Calculated properties

| Formula | Case | Theory | Remark | Result |
|---|---|---|---|---|
| clean Mo(110) surface | reaction [C4H9S]* + Si(OH)(OtBu)3 → OH* + [C4H9S]Si(OtBu)3 (Si(OH)(OtBu)3 = tris(tert-butoxy)(hydroxy)silane) at a full inhibitor layer of butanethiol (bound by BuSH → C4H9S* + ½ H2; 5.9 per nm²), supercell area of 1.54 nm² | rev-vdW-DF2//r²SCAN+rVV10 | not checked against measurements; a surface atom is drawn up, over an unknown barrier; an inhibitor lifts off the surface, over an unknown barrier; from a constrained structure, not a true saddle | transition-state energy (relative to the separated reactants) 8.47 eV; activation barrier (from the adsorbed state) 9.03 eV |
| unpassivated (010)-oriented NiSi (Pnma axes, with b the smallest lattice constant) | reaction Ru(EtCp)2 → Ru(EtCp)* + EtCp* (Ru(EtCp)2 = bis(ethylcyclopentadienyl)ruthenium) at a full inhibitor layer of aniline (bound by aniline → C6H6N* + H*; 2.7 per nm²), less one molecule per cell,, supercell area of 1.13 nm² | r²SCAN+rVV10 | not checked against measurements; from a constrained structure, not a true saddle; the slab has a lower form | transition-state energy (relative to the separated reactants) -0.14 eV; shift of the transition-state energy by the inhibitor (inhibited less uninhibited surface, each at its best site) 1.74 eV |
| bare Rh(111) | reaction [C4H9S]* + Hf(NMe2)4 → NMe2* + [C4H9S]Hf(NMe2)3 (Hf(NMe2)4 = tetrakis(dimethylamido)hafnium) at a full inhibitor layer of butanethiol (bound by BuSH → C4H9S* + ½ H2; 7.0 per nm²), less one molecule per cell,, 0.99 nm² cell | optB88-vdW//r²SCAN+rVV10 | not checked against measurements; a surface atom is drawn up, over an unknown barrier; an inhibitor lifts off the surface, over an unknown barrier; from a constrained structure, not a true saddle; its electronic state is in doubt; r2SCAN+rVV10's magnetism here may be an artefact; the reference layer relaxed to a lower form | transition-state energy (relative to the separated reactants) 2.65 eV; activation barrier (from the adsorbed state) 3.54 eV |
| amorphous SiO$_{2}$ with 4.1 OH per 100 Å² of surface | reaction [C6H5O]* + HfCl4 → Cl* + [C6H5O]HfCl3 at a full inhibitor layer of phenol (bound by phenol + OH* → C6H5O* + H2O; 4.1 per nm²), supercell area of 1.45 nm² | rev-vdW-DF2//r²SCAN+rVV10 | not checked against measurements; one patch of a glass that a learned potential made; the slab has a lower form | transition-state energy (relative to the separated reactants) 2.02 eV; activation barrier (from the adsorbed state) 2.48 eV; reaction energy (from the separated reactants to the adsorbed products) 0.15 eV; reaction energy (from the separated reactants to the separated products) 0.65 eV |
| clean (100) surface of TiN | reaction Mo(CO)6 → Mo(CO)5* + CO* at a full inhibitor layer of (dimethylamino)dimethyl(octyl)silane (bound by SiMe2(nOct)(NMe2) → SiC12H28N* + ½ H2; 1.1 per nm²), supercell area of 1.78 nm² | optB88-vdW//r²SCAN+rVV10 | not checked against measurements; from a constrained structure, not a true saddle | transition-state energy (relative to the separated reactants) -0.77 eV; activation barrier (from the adsorbed state) 0.24 eV; shift of the transition-state energy by the inhibitor (inhibited less uninhibited surface, each at its best site) 0.05 eV |
| amorphous WO3 with 4.1 OH per nm² (a model of tungsten's native oxide) | reaction C5H13O3Si* + H2 → C5H14O3Si + H* at a full inhibitor layer of trimethoxy(propyl)silane (bound by Si(nPr)(OMe)3 + H* → SiC5H13O2* + CH4O; 2.0 per nm²), 1.46 nm² cell | optB88-vdW//r²SCAN+rVV10 | r2SCAN+rVV10 missed its lab check on layers' densities and losses; one patch of a glass that a learned potential made; the reference surface relaxed to a lower form | transition-state energy (relative to the separated reactants) 2.03 eV; reaction energy (from the separated reactants to the adsorbed products) 1.51 eV; reaction energy (from the separated reactants to the separated products) 2.54 eV; desorption energy of the gaseous product 1.03 eV |
| amorphous Al2O3 with 7.2 OH per nm² | reaction O-[C4H12NSi]* + WCl5 → O-WCl4* + [C4H12NSi]Cl at a full inhibitor layer of bis(dimethylamino)dimethylsilane (bound by SiMe2(NMe2)2 + H* → SiC4H12N* + C2H7N; 1.8 per nm²), 1.11 nm² cell | r²SCAN+rVV10 | not checked against measurements; from a constrained structure, not a true saddle; one patch of a glass that a learned potential made; the slab has a lower form; the true top may be higher | transition-state energy (relative to the separated reactants) -0.61 eV |
| bare Ru(0001) | reaction CoCp2 → C10H9Co* + H* (by C-H scission; CoCp2 = bis(cyclopentadienyl)cobalt) at a full inhibitor layer of butanethiol (bound by BuSH → C4H9S* + ½ H2; 5.7 per nm²), less one molecule per cell,, 1.57 nm² cell | optB88-vdW//r²SCAN+rVV10 | not checked against measurements; the inhibitors move aside, over an unknown barrier | transition-state energy (relative to the separated reactants) 0.36 eV; activation barrier (from the adsorbed state) 1.03 eV; shift of the transition-state energy by the inhibitor (inhibited less uninhibited surface, each at its best site) 1.65 eV; reaction energy (from the separated reactants to the adsorbed products) -0.41 eV |